First-principles data

diamond cubic Si (space group Fd-3m), Zn on Si's site, charge -1, spin 1/2, about Cs symmetry, nucleus: Si with 4 Si at 2.36 Å, 5.94 Å from the atom with the most spin, mean of 2 alike by DD-PBE0 on HSE06 geometries (remark: the isotropic part lacks core polarization) -> Si-29 contact hyperfine constant -11.0 MHz, anisotropic ²⁹Si hyperfine constant b (A∥ = a + 2b) -4.22 MHz
α-quartz SiO2 (space group P3221), Os on Si's site, charge +1, spin 1/2, about C2 symmetry, nucleus: Si with 4 O at 1.59 to 1.67 Å, 3.18 Å from the atom with the most spin, mean of 2 alike by PBEsol on HSE06 geometries (remark: the isotropic part lacks core polarization) -> Si-29 contact hyperfine constant -1.80 MHz, anisotropic ²⁹Si hyperfine constant b (A∥ = a + 2b) -0.66 MHz
4H-SiC (space group P63mc), vacancy of C next to a vacancy of C, 4H polytype, charge +1, spin 1/2, on the hexagonal site of C and the quasi-cubic site of C, about Cs symmetry, nucleus: Si with 4 C at 1.88 to 1.92 Å, 3.09 Å from the atom with the most spin, mean of 2 alike by DFT-HSE06 (remark: the isotropic part lacks core polarization) -> Si-29 contact hyperfine constant -7.68 MHz, anisotropic ²⁹Si hyperfine constant b (A∥ = a + 2b) -0.99 MHz
β-N4Si3, C_{Si}-C_{N} associate, charge 0, spin 1/2, on the N site with 3 Si at a mean 1.73 Å, about Cs symmetry, nucleus: Si with 3 N at 1.72 to 1.75 Å and 1 C at 1.86 Å, 1.86 Å from the atom with the most spin by PBEsol on HSE06 geometries (remark: the isotropic part lacks core polarization) -> Si-29 contact hyperfine constant 32.4 MHz, anisotropic ²⁹Si hyperfine constant b (A∥ = a + 2b) -1.68 MHz
zinc-blende SiGe (space group F-43m), interstitial C, an ordered alloy, charge -1, spin 1/2, about Cs symmetry, nucleus: Si with 4 Ge at 2.38 to 2.40 Å, 5.74 Å from the atom with the most spin, mean of 4 alike by DD-PBE0 on HSE06 geometries (remark: the isotropic part lacks core polarization) -> Si-29 contact hyperfine constant -21.1 MHz, anisotropic ²⁹Si hyperfine constant b (A∥ = a + 2b) -1.30 MHz
N2OSi2 (space group Cmc21, orthorhombic), Fe_{Si} defect, charge -1, spin 5/2, about C1 symmetry, nucleus: Si with 1 O at 1.63 Å and 3 N at 1.67 to 1.74 Å, 2.98 Å from the atom with the most spin, mean of 2 alike by r2SCAN on HSE06 geometries (remark: the isotropic part lacks core polarization) -> Si-29 contact hyperfine constant -3.44 MHz, anisotropic ²⁹Si hyperfine constant b (A∥ = a + 2b) -0.57 MHz
HfO4Si (space group I41/amd, tetragonal), v_{O}-v_{O} associate, charge -1, spin 1/2, about C1 symmetry, nucleus: Si with 3 O at 1.68 to 1.70 Å, 2.75 Å from the atom with the most spin by PBEsol on HSE06 geometries (remark: this charge is never the stable one; the isotropic part lacks core polarization) -> Si-29 contact hyperfine constant -10.2 MHz, anisotropic ²⁹Si hyperfine constant b (A∥ = a + 2b) -6.15 MHz